Calculated properties

Q: What does RPBE//rev-vdW-DF2 give for H transfer from adsorbed NH3 to the surface, leaving adsorbed NH2, on Ir(211) already bearing 1.6 MeCp ligands per square nanometer (1.82 nm² cell)?
A: The forward activation barrier from the adsorbed reactant is 0.94 eV and the activation energy of the reverse reaction from the separately adsorbed products is 1.59 eV.

Task: estimate the r²SCAN+rVV10//rev-vdW-DF2 result for the reaction Ru(PhEt)(chd)* → Ru(PhEt)* + chd* on Ru(0001) precovered with 0.6 PhEt per nm² (1.59 nm² cell, PhEt: ethylbenzene, chd: 1,3-cyclohexadiene) (remark: the same calculation in rev-vdW-DF2 missed its lab check on clean surfaces' barriers; the barrier may be too high, as the path starts above the reactants' lowest state; further bonds break past the saddle).
Answer: forward activation barrier from the adsorbed reactant 4.22 eV and apparent activation barrier, referenced to the gas-phase reactant 2.15 eV

Q: What does RPBE//rev-vdW-DF2 give for CH2CHCH* dissociation to CHCHCH* + H* at the (100) surface of rhodium?
A: The forward activation barrier from the adsorbed reactant is 0.30 eV.

Q: What does RPBE//rev-vdW-DF2 give for the reaction N2H4* → 2 NH2* on Mo(110) precovered with 3.6 PF3 per nm² (1.12 nm² cell)?
A: The forward activation barrier from the adsorbed reactant is 0.39 eV, the activation energy of the reverse reaction from the separately adsorbed products is 2.97 eV and the transition-state destabilization relative to the clean surface, both energies referenced to the gas (positive = less stable) is -0.32 eV.